Simulation summary

According to LDA+SOC, BiNiO3 (space group Imma) (remark: doubtful: it includes the strain energy of another functional's geometry) has an energy relative to the R-3c phase of 5.30 meV/atom.